First-principles data

- Cr4Mo3 (space group I4/mmm): DFT-HSE06 DOS within ~0.2 eV of EF 0.464 states/eV per atom
- Ga2SnI6 (space group R3): HSE06+D3 a 7.469 Å, length of lattice vector c 23.97 Å, crystal density 4.386 g/cm3, average distance from each atom to its closest neighbor 2.634 Å, average interlayer spacing 7.990 Å
- AlCoRhRu (space group P3m1), neutral Al_Ru center, 36-atom cell, from the pure elements: DFT-PBEsol E_form -0.62 eV
- PtSe(101) surface (space group P4_2/m), 9.6 Å film: DFT-PBEsol γ_surf 0.93 J/m2
- AuCuHf2Zn8 (space group Immm): DFT-PBEsol calculated band gap 0.00 eV
- Cu2GaMn(110) surface (space group Fm-3m), 6.2 Å film: DFT-PBEsol E_vac − EF 4.67 eV
- BPSe4 (space group P222), As_Se center (site 1 of 2), 1 in 32: vdW-DF-C09 (remark: doubtful: it includes the strain energy of another functional's geometry) substitution energy 0.82 eV
- GaPt12Sn3 (space group P4/mmm), neutral Ga_Sn center (site 2 of 2), 32-atom cell, from the pure elements: MACE-MPA-0 (machine-learned potential) E_form -0.15 eV
- BiKSeTe (space group R3m): GAM (remark: without LO-TO splitting) ω_max(Γ) 126 cm^-1
- Mg5O6Zn (space group P4/mmm), Au_Zn center, 1 in 4: PBEsol+U (remark: doubtful) net spin magnetization integrated over the cell 0.375 Bohr magnetons, max. atomic spin moment ms 0.172 Bohr magnetons
- germanium ditelluride (space group I-42d), In_Ge center, 10% In: DFT-HSE06 calculated max. energy gap near EF 0.297 eV, calculated gap between the highest occupied and lowest unoccupied levels 0.000 eV; vs experimental value: GeTe2 (phase not stated): optical gap = 0.82 eV (film, annealed at 100 °C, partly crystallised, Tauc plot)
- CaCu3O6Sr2 (space group C2/m): DFT-r2SCAN atomic volume 12.7 Å3/atom
- Au6Cu5 (space group Immm), Cd_Au center (next to 5 Au and 6 Cu), 1 in 18: DFT-r2SCAN substitution energy -0.16 eV
- Al2NbO8Ta (space group C2), neutral Ta_Al center (site 1 of 2), 24-atom cell: mBJ (remark: doubtful) calculated max. energy gap near EF 2.424 eV
- Ta2NbO6 (space group P42/mnm), neutral Nb vacancy, 36-atom cell: PBEsol+DMFT largest long-lived d-shell local moment in the paramagnetic state 0.308 Bohr magnetons, maximum instantaneous local moment of a d shell 1.423 Bohr magnetons
- Ge2NbTa2(100) surface (space group P4/mbm), 10.2 Å film: DFT (LDA) calculated band gap 0.00 eV
- AlGaS3 (space group R32), Se_S center (site 1 of 2), 1 in 24: DFT-r2SCAN substitution energy 0.52 eV
- Ba2CuO6U (space group I4/m), S_O center (4-fold site), 1 in 18: DFT-r2SCAN (remark: doubtful) net spin magnetization integrated over the cell 3 Bohr magnetons
- AlAsInP(100) surface (space group Pmn2_1), 8.2 Å film: HSE06@PBE ionization energy 5.79 eV
- CoPtZn2 (space group Fm-3m): DFT-HSE06 calculated band gap 0.00 eV
- CuMg2Sc (space group P4mm), neutral Cu_Sc center, 32-atom cell: DFT-r2SCAN average outward displacement of the defect's nearest neighbors 0.013 Å, maximum host-atom displacement 0.134 Å
- Al8As3PSb4 (space group R3m), Sn_Sb center (site 1 of 4), 8.33% Sn: DFT-HSE06 calculated gap between the highest occupied and lowest unoccupied levels 0.000 eV
- AlN5PSc2Y3 (space group P1), middle pair: r2SCANh (remark: doubtful: it includes the strain energy of another functional's geometry) E(pair) − E(isolated defects) 0.313 eV
- GeMo6Nb6Pb2Si (space group R3): r2SCAN+SOC DOS within ~0.4 eV of EF 0.438 states/eV per atom
- Co7NiTi (space group Imm2): SevenNet-0 (machine-learned potential) B0 140 GPa
- SrAu3Ga (space group P4/nmm): DFT-r2SCAN a 6.426 Å, length of lattice vector c 5.396 Å, crystal density 11.15 g/cm3, average distance from each atom to its closest neighbor 2.686 Å, mean nearest-neighbour distance of Au 2.538 Å
- Ge2Ni3(0001) surface (space group R-3m), 6.1 Å film: HISS (remark: doubtful: it includes the strain energy of another functional's geometry) γ_surf 1.56 J/m2
- Al4AuY2Zn (space group Pm): BEEF-vdW calculated band gap 0.00 eV
- Ca4Pt4SiGe3 (space group R3): DFT-r2SCAN polycrystalline shear wave velocity 1.440 km s⁻¹, Debye temperature from elastic wave velocities 173.2 K
- AuGa2Pt2 (space group P4/mbm): DFT-HSE06 DOS within ~0.2 eV of EF 0.168 states/eV per atom
- SrCaZn2Si2 (space group P-3m1), (11-20) surface, 4.2 Å film: PET-OMat-S (machine-learned potential) γ_surf 0.84 J/m2
- Ca2Pt2In (space group C2/c): DFT-HSE06 ΔHf -0.97 eV atom⁻¹